{"compound": "Ga₂NCl", "system": "two-dimensional crystal", "method": "PW91", "hole effective mass (harmonic mean over directions) [m0]": 0.454}
{"compound": "WSSe", "space_group": "Cm, monoclinic", "system": "+1.5% uniaxial deformation along [010]", "method": "GFN1-xTB (tight binding)", "hole effective mass (harmonic mean over directions) [m0]": 0.611, "strain energy [meV per atom]": 2.243, "longitudinal stress in uniaxial tension (+) or compression (−) [GPa]": 2.634}
{"compound": "Sr₂HfTiO₆", "space_group": "I4/m, tetragonal", "system": "under biaxial strain of -1.5% in the (001) plane, other dimensions fixed", "method": "PBEsol", "remark": "doubtful", "hole effective mass (harmonic mean over directions) [m0]": 1.910}
{"compound": "Sr₂NiMoO₆", "space_group": "I4/m, tetragonal", "system": "uniaxial strain ∥ [100]: +3%, transverse dimensions constant", "method": "PBEsol", "remark": "doubtful", "hole effective mass (harmonic mean over directions) [m0]": 0.680}
{"compound": "O3-NaCrO2", "space_group": "R-3m", "system": "on the lattice of NaGaO2", "method": "PBEsol", "hole effective mass (harmonic mean over directions) [m0]": 3.932, "largest atomic spin magnetic moment [Bohr magnetons]": 2.831}
{"compound": "Ag₂MgHgAs₂S₆", "space_group": "P1, triclinic", "system": "+0.75% uniaxial deformation along [100]", "method": "r2SCAN", "remark": "doubtful", "hole effective mass (harmonic mean over directions) [m0]": 1.155}
{"compound": "Sn₃PtSe₈", "space_group": "C2/m, monoclinic", "system": "(001) biaxial strain, ε = -1%", "method": "rev-vdW-DF2", "hole effective mass (harmonic mean over directions) [m0]": 0.291, "strain energy [meV per atom]": 1.294, "avg. in-plane stress (+ = tension) [GPa]": -0.802}
{"compound": "MgZnAl₄O₈", "space_group": "F4̄3m, cubic", "system": "P = 10 GPa", "method": "PBE", "remark": "doubtful", "hole effective mass (harmonic mean over directions) [m0]": 1.100}
{"compound": "KHF2", "space_group": "I4/mcm", "method": "r2SCAN", "remark": "doubtful", "hole effective mass (harmonic mean over directions) [m0]": 4.690}
{"compound": "LiZnN", "space_group": "P4̄3m, cubic", "method": "SCAN", "hole effective mass (harmonic mean over directions) [m0]": 0.422}
{"compound": "Pb₅Ge₃O₈", "space_group": "Cm, monoclinic", "system": "P = 1 GPa", "method": "rev-vdW-DF2", "hole effective mass (harmonic mean over directions) [m0]": 2.318}
{"compound": "Pb2TiSnO6", "space_group": "I4mm", "system": "+1.6% biaxial strain in the (001) plane", "method": "r2SCAN", "remark": "doubtful", "hole effective mass (harmonic mean over directions) [m0]": 0.708}
{"compound": "Ca₄PSbO", "space_group": "I4mm, tetragonal", "method": "PBEsol", "hole effective mass (harmonic mean over directions) [m0]": 0.330}
{"compound": "MgZn₅O₆", "space_group": "Cm, monoclinic", "method": "vdW-DF-cx", "hole effective mass (harmonic mean over directions) [m0]": 0.620}
{"compound": "KAgAlF₅", "space_group": "Pmmm, orthorhombic", "system": "[001], [100] shear strain component = +3.38%", "method": "PBE", "remark": "doubtful", "hole effective mass (harmonic mean over directions) [m0]": 5.023}
{"compound": "ScYAl2O6", "space_group": "I-42m", "method": "PBEsol", "hole effective mass (harmonic mean over directions) [m0]": 1.051}